{"compound": "GdPtP", "system": "(11-20)-oriented film, about 10 Å thick, with La for the outermost Gd", "method": "PBEsol", "nearest-neighbor distance averaged over all atoms [Å]": 2.556, "height difference Δz between the highest and lowest atoms [Å]": 8.498, "nearest-neighbour separation between a substitutional atom and the host film [Å]": 2.998}
{"compound": "HfTa2Se6", "space_group": "C2/m", "method": "TM", "remark": "doubtful: it includes the strain energy of another functional's geometry", "E_f [eV per atom]": -0.99}
{"compound": "V3FeGaSe8", "space_group": "R3m", "system": "Va(Se)× center (next to 3 V), 26-atom cell, from the pure elements", "method": "PBEsol", "defect formation energy [eV]": 3.53}
{"compound": "LaBiTe", "space_group": "Pnma", "system": "Zr substituting for La, 1 in 8", "method": "HSE06", "remark": "doubtful: it includes the strain energy of another functional's geometry", "substitution energy E_sub [eV]": 3.22}